Computed values

Formula	Space group	Theory	Result
Fr2NaYbAt6	Fm-3m	r²SCAN+rVV10	magnetic moment at the Yb site 0.56 μB; magnetic moment at the At site 0.03 μB
Ta6Fe5Co	Immm	DFT-r2SCAN	magnetic moment at the Co site 1.54 μB
tetragonal Sr2FeAlO6	No. 123	r²SCAN+U	magnetic moment at the Fe site 3.17 μB
Sc3FeZn2	P4/mmm	DFT-r2SCAN	magnetic moment at the Fe site 2.40 μB
orthorhombic ZnPt2RhO6	No. 65	DFT-r2SCAN	magnetic moment at the Rh site 0.23 μB
SrIn2CrF8	P-1	r²SCAN+U	magnetic moment at the Cr site 3.02 μB
monoclinic Li3Ag3CuF8	No. 12	r²SCAN+U	magnetic moment at the Cu site 0.80 μB
rhombohedral Rb2KAmCl6	No. 166	r²SCAN+rVV10	magnetic moment at the Am site 5.71 μB
tetragonal Ta4Ni4Ir5	No. 87	DFT-r2SCAN	magnetic moment at the Ni site 0.31 μB
CoTa2F12	P-1	r²SCAN+U+rVV10	magnetic moment at the Co site 2.65 μB
orthorhombic GdFe6Sn6	No. 63	DFT-r2SCAN	magnetic moment at the Gd site -7.24 μB
monoclinic C8H8CuN2O6	No. 14	r²SCAN+rVV10	magnetic moment at the Cu site 0.71 μB
cubic MgTiFe4	No. 216	DFT-r2SCAN	magnetic moment at the Mg site -0.17 μB; magnetic moment at the Ti site -1.36 μB; magnetic moment at the Fe site 2.50 μB
K3PuV2O8	P-3m1	DFT-r2SCAN	magnetic moment at the Pu site 4.25 μB; magnetic moment at the V site 0.07 μB
rhombohedral MnZr4(PO4)6	No. 148	r²SCAN+U	magnetic moment at the Mn site 4.41 μB
triclinic LaMgCo	No. 2	DFT-r2SCAN	magnetic moment at the La site -0.03 μB; magnetic moment at the Co site 1.10 μB
Rh(Se2O5)(SeO4)	Cc	DFT-r2SCAN	magnetic moment at the Rh site 0.48 μB
rhombohedral EuCu3Se3	No. 148	DFT-r2SCAN	magnetic moment at the Eu site 6.64 μB; magnetic moment at the Cu site -0.07 μB; magnetic moment at the Se site -0.06 μB
monoclinic HgIn2PaBr6	No. 5	r²SCAN+rVV10	magnetic moment at the Pa site 0.96 μB
rhombohedral KTl2VCl6	No. 148	r²SCAN+U+rVV10	magnetic moment at the V site 1.75 μB
cubic HfZrFeNi	No. 216	DFT-r2SCAN	magnetic moment at the Hf site -0.19 μB; magnetic moment at the Zr site -0.19 μB; magnetic moment at the Fe site 1.66 μB; magnetic moment at the Ni site 0.53 μB
rhombohedral Sc2Fe3Ir	No. 166	DFT-r2SCAN	magnetic moment at the Sc site -0.53 μB; magnetic moment at the Fe site 2.75 μB; magnetic moment at the Ir site 0.50 μB
rhombohedral Rb3Ru2O8	No. 166	DFT-r2SCAN	magnetic moment at the Ru site 0.59 μB
tetragonal Sr3Ru2O7	-	DFT-r2SCAN	magnetic moment at the Ru site 1.14 μB
cubic Fr2LiEuAt6	No. 225	r²SCAN+rVV10	magnetic moment at the Eu site 6.56 μB; magnetic moment at the At site -0.06 μB
Rb3PaNp2Se6	C2/m	r²SCAN+rVV10	magnetic moment at the Pa site 1.28 μB; magnetic moment at the Np site 3.82 μB
triclinic FePd8Au3	No. 2	DFT-r2SCAN	magnetic moment at the Fe site 3.63 μB
cubic YHfFe4	No. 216	DFT-r2SCAN	magnetic moment at the Y site -0.48 μB; magnetic moment at the Hf site -0.84 μB; magnetic moment at the Fe site 2.53 μB
triclinic AgRuBrCl6	No. 1	r²SCAN+rVV10	magnetic moment at the Ag site 0.10 μB; magnetic moment at the Ru site 1.13 μB
RbNp2Cl8	P-1	r²SCAN+rVV10	magnetic moment at the Np site 3.31 μB
double perovskite Ba2EuNbO6	No. 225	DFT-r2SCAN	magnetic moment at the Eu site 5.90 μB
tetragonal La5Ni2Sb	No. 140	DFT-r2SCAN	magnetic moment at the Ni site 0.13 μB